Calculated properties

Neutral antisite Ru on the W sublattice in orthorhombic intermetallic TiNbWRu (space group Pmmm, No. 47) (32-atom cell, from the pure elements) was studied in PET-OMat-S (machine-learned potential), where its defect formation energy equals -1.07 eV.
Within r2SCAN, a neutral P vacancy in HfNi4P2 (space group P42/mnm) (28-atom cell, from the pure elements) is found to have a defect formation energy of 3.40 eV.
A neutral Ba vacancy in BaNpP2O8 (space group C2/c) (48-atom cell, from the pure elements) was studied in MACE-MPA-0+D3(BJ) (machine-learned potential), where its defect formation energy equals 7.95 eV.
Neutral antisite Se on the Sn sublattice (3-fold site) in rhombohedral Sn2Ge2SeTe3 (space group R3m, No. 160) (32-atom cell, from the pure elements) was studied in PBEsol, where its defect formation energy equals 1.53 eV.
A neutral vacant Sr site in tetragonal intermetallic Sr2Pt3PdAl4 (space group P-4m2, No. 115) (30-atom cell, from the pure elements) was studied in r2SCAN, where its defect formation energy equals 3.21 eV.
Within HSE06, neutral H in an interstitial position in trigonal scandium nitride (Sc3N2) (space group P-3m1, No. 164) (35-atom cell, Sc-rich) (remark: doubtful: it includes the strain energy of another functional's geometry) is found to have a defect formation energy of -0.47 eV.
A neutral vacant Co site in tetragonal strontium cobalt ruthenium germanide (SrCoRuGe2) (space group I-4m2, No. 119) (25-atom cell, from the pure elements) was studied in PBEsol, where its defect formation energy equals 1.44 eV.
A neutral vacant Pd site (site 1 of 2) in tetragonal palladium nickel sulfide (Pd3NiS4) (space group P4_2/m, No. 84) (32-atom cell, from the pure elements) was studied in LDA (remark: doubtful: it includes the strain energy of another functional's geometry), where its defect formation energy equals 2.44 eV.
Within PBEsol, a neutral Ni-on-Sc antisite in Sc2NiAl8 (space group P4/mmm) (44-atom cell, from the pure elements) is found to have a defect formation energy of 1.88 eV.
Neutral antisite Al on the Pd sublattice in tetragonal Ti2Pd2Au2InAl (space group P-4m2, No. 115) (32-atom cell, from the pure elements) was studied in BEEF-vdW (remark: doubtful: it includes the strain energy of another functional's geometry), where its defect formation energy equals 1.25 eV.
Within SevenNet-0 (machine-learned potential), neutral interstitial Rh in tetragonal intermetallic ZrRhAl5 (space group P4/mmm, No. 123) (28-atom cell, from the pure elements) is found to have a defect formation energy of -1.53 eV.
Within PBEsol, a neutral vacant Sr site in tetragonal strontium nickel hydride (Sr2NiH5) (space group I4mm, No. 107) (32-atom cell, from the pure elements) is found to have a defect formation energy of 2.06 eV.
Within LDA, a neutral Ta vacancy (14-fold site) in Ta3Cu2 (space group I4/mmm) (25-atom cell, Cu-rich) (remark: doubtful: it includes the strain energy of another functional's geometry) is found to have a defect formation energy of 3.81 eV.
Neutral Ar in an interstitial position in trigonal Y2H2BrI3 (space group P3m1, No. 156) (32-atom cell, from the pure elements) was studied in HSE06+D3(BJ) (remark: doubtful: it includes the strain energy of another functional's geometry), where its defect formation energy equals 1.51 eV.
A neutral vacant Te site (site 2 of 8) in trigonal tungsten titanium molybdenum telluride (W2TiMoTe8) (space group P3m1, No. 156) (36-atom cell, from the pure elements) was studied in r2SCAN-L (remark: doubtful: it includes the strain energy of another functional's geometry), where its defect formation energy equals 2.13 eV.
Within r2SCAN+D3(BJ)-ATM, a neutral vacant Sb site (next to 1 Al and 3 In) in rhombohedral In6AlAs4Sb3 (space group R3m, No. 160) (42-atom cell, from the pure elements) (remark: doubtful: it includes the strain energy of another functional's geometry) is found to have a defect formation energy of 2.46 eV.
Within r2SCAN, a neutral Co vacancy in K5CoSeO2 (space group P4/mmm) (36-atom cell, from the pure elements) is found to have a defect formation energy of 2.48 eV.
Within LDA, a neutral vacant Cu site (16-fold site) in cubic intermetallic LaCu5 (space group F-43m, No. 216) (24-atom cell, La-rich) (remark: doubtful: it includes the strain energy of another functional's geometry) is found to have a defect formation energy of 0.76 eV.
Within SevenNet-l3i5 (machine-learned potential), neutral H in an interstitial position in tetragonal intermetallic Ti5AuIn4 (space group P4/mmm, No. 123) (40-atom cell, from the pure elements) is found to have a defect formation energy of -0.49 eV.
Within r2SCAN, a neutral vacant C site in hexagonal Nb4AuSiC2 (space group P-6m2, No. 187) (32-atom cell, from the pure elements) is found to have a defect formation energy of 2.57 eV.
Within PBEsol, a neutral vacant Y site in orthorhombic intermetallic CaYZn4 (space group Immm, No. 71) (24-atom cell, from the pure elements) is found to have a defect formation energy of 3.12 eV.
A neutral vacant Ge site (site 4 of 5) in triclinic Ge5S2SeTe2 (space group P1, No. 1) (50-atom cell, from the pure elements) was studied in PBEsol (remark: doubtful), where its defect formation energy equals -0.08 eV.
Within MS-B86bl, a neutral vacant W site in tetragonal intermetallic Ta3W2Fe (space group P4/mmm, No. 123) (24-atom cell, from the pure elements) (remark: doubtful: it includes the strain energy of another functional's geometry) is found to have a defect formation energy of 3.11 eV.
A neutral vacant Ga site (site 2 of 4) in rhombohedral indium gallium aluminum nitride (In3Ga4AlN8) (space group R3m, No. 160) (48-atom cell, from the pure elements) was studied in r2SCAN+D4 (remark: doubtful: it includes the strain energy of another functional's geometry), where its defect formation energy equals 7.18 eV.
A neutral vacant W site (site 3 of 4) in monoclinic W4STe7 (space group Pm, No. 6) (24-atom cell, from the pure elements) was studied in optB88-vdW (remark: doubtful: it includes the strain energy of another functional's geometry), where its defect formation energy equals 2.24 eV.
A neutral vacant P site (9-fold site) in hexagonal magnesium chromium phosphide (MgCr6P4) (space group P-6m2, No. 187) (33-atom cell, from the pure elements) was studied in PBEsol, where its defect formation energy equals 3.77 eV.
Within r2SCAN+D3(BJ), a neutral vacant Al site (site 2 of 4) in trigonal indium aluminum phosphide (InAl2P3) (space group P3m1, No. 156) (48-atom cell, from the pure elements) is found to have a defect formation energy of 5.24 eV.
Within HSE06, a neutral vacant Ti site in tetragonal intermetallic Ti2Pt9In (space group P4/mmm, No. 123) (24-atom cell, from the pure elements) (remark: doubtful: it includes the strain energy of another functional's geometry) is found to have a defect formation energy of 5.02 eV.
A neutral In vacancy (site 1 of 8) in In8P4As3Sb (space group P3m1) (48-atom cell, from the pure elements) was studied in r2SCAN, where its defect formation energy equals 4.43 eV.
Within r2SCAN+D3(BJ)-ATM, neutral Cu in an interstitial position in orthorhombic barium tantalum arsenide (Ba2TaAs3) (space group Cmcm, No. 63) (24-atom cell, from the pure elements) is found to have a defect formation energy of 1.32 eV.
A neutral vacant Si site (site 5 of 9) in orthorhombic Sn2GeSi9 (space group Pmm2, No. 25) (48-atom cell, from the pure elements) was studied in PET-OMat-S (machine-learned potential), where its defect formation energy equals 2.88 eV.
Within PBEsol, a neutral vacant Pd site (site 1 of 2) in tetragonal intermetallic La8PtPd5 (space group I-4, No. 82) (28-atom cell, from the pure elements) is found to have a defect formation energy of 1.72 eV.